Simulation summary

ZrCuGeAs [No. 129], r2SCAN-relaxed structure
functional: LAK
ballistic conductance per area (across the (001) plane): 0.112 ×10¹⁵ S/m²
ballistic conductance per area (across the (100) plane): 0.247 ×10¹⁵ S/m²
ballistic conductance per area (across the (110) plane): 0.213 ×10¹⁵ S/m²
ballistic conductance per area (across the (101) plane): 0.235 ×10¹⁵ S/m²
ballistic conductance per area (across the (111) plane): 0.209 ×10¹⁵ S/m²